Computed values

| crystal | symmetry | case | theory | calculated band gap [eV] | observed |
|---|---|---|---|---|---|
| wurtzite lithium bromide | - | [1-100] axis strained uniaxially by -1.5% | B3PW91 | 6.63 | unstrained LiBr (NaCl structure, Fm-3m): band gap 7.6 eV |
| MgAl2 intermetallic | Fd-3m, No. 227 | - | LDA | 0.00 | - |
| HfTi2Nb2N5 (hafnium titanium niobium nitride) | R-3m, No. 166 | [11-20] axis strained uniaxially by -2.4% | PBEsol | 0.00 | - |
| WPtSi | Pnma | - | PBEsol | 0.00 | - |
| In3Al2GaSe6 (indium aluminum gallium selenide) | - | ultrathin sheet, uniaxial ε = +2.25% along the shortest lattice translation | HSE06@PBE | 2.20 | - |
| D022 Pd3Nb | - | - | LAK | 0.00 | - |
| PZO | P4mm, No. 99 | - | r²SCANh | 3.26 | - |
| Cs4Ge3S3 | Fmm2, No. 42 | - | revTPSS | 0.00 | - |
| SrAl2HfO6 (strontium aluminum hafnium oxide) | P4/mmm, No. 123 | - | PBEsol | 2.15 | - |
| WS2 | P63/mmc | +4.5% uniaxial strain along [1-100] | HSE06 | 1.29 | unstrained WS2 (P63/mmc): band gap 1.4 eV (indirect, bulk) |
| Ni4AgCuSn2 | R-3m | -1.5% biaxial strain in the (10-10) plane | PBEsol | 0.00 | - |
| Zr2W3N5 (zirconium tungsten nitride) | I4/mmm, No. 139 | - | PBEsol | 0.00 | - |
| GeSi5N8 | R-3m, No. 166 | biaxially strained by +1.6% in the (0001) plane | GFN1-xTB (tight binding) | 1.82 | - |
| cadmium thiogallate | Fd-3m, No. 227 | [001] axis strained uniaxially by -2.4% | HSE06@PBE | 2.29 | unstrained CdGa2S4 (I-4): band gap 3.44 eV (single crystal, photoelectric measurements) |
| W3MoB8 (tungsten molybdenum boride) | P3m1, No. 156 | - | r2SCAN | 0.00 | - |
| FeCaSi2O6 hedenbergite | - | opposite spins on successive (001) layers | PBEsol | 0.17 | - |
| cubic Laves phase W2Hf | - | +3% strain along [111], no Poisson relaxation | PBE | 0.00 | - |
| BaAl2SnO6 (barium aluminum tin oxide) | R3, No. 146 | - | PBE0@PBE | 4.04 | - |
| GeSiC2 | P3m1, No. 156 | +3.6% biaxial (11-20) strain at constant perpendicular cell length | HSE06 | 2.82 | - |
| Nb3C2 | P63/mmc | - | PBEsol | 0.00 | - |
| Sc2OSeTe | R3m | - | LAK | 0.00 | - |
| rutile germania | P42/mnm, No. 136 | -4.5% strain along [001], no Poisson relaxation | HSE06@PBE | 4.07 | unstrained GeO2 (rutile, P42/mnm): band gap 4.68 eV |
| TaRuRhCo | Pmmm | -3% uniaxial strain along [010] | r2SCAN | 0.00 | - |
| Hf3ZrC4 (hafnium zirconium carbide) | R-3m, No. 166 | - | revTPSS | 0.00 | - |
| cesium chloride | P63/mmc, No. 194 | - | GW (G₀W₀@PBE) | 7.19 | CsCl (CsCl type, Pm-3m): band gap 8.3 eV (mostly low-temperature values) |
| Co8Sb3As | P4mm, No. 99 | moments aligned ferromagnetically | LDA | 0.00 | - |
| Sr3AsSb | Pm-3m, No. 221 | at p = 2 GPa | GW (G₀W₀@PBE) | 0.78 | - |
| GeSiO4 | Cmmm, No. 65 | biaxially strained by +1% in the (001) plane | GW (G₀W₀@PBE) | 5.20 | - |
| Y2PCl3 | P4/mmm, No. 123 | +1.5% biaxial (100) strain at constant perpendicular cell length | PBE | 0.00 | - |
| LaBi2FeO6 (lanthanum bismuth iron oxide) | R3, No. 146 | at p = 5 GPa | PBE0 | 3.91 | - |
| zinc-blende AlAs | F-43m | - | LDA | 1.36 | band gap 2.2 eV (zinc blende, 300 K) |
| W2SSeTe2 | P3m1, No. 156 | at p = 0.5 GPa | GLLB-SC | 1.06 | - |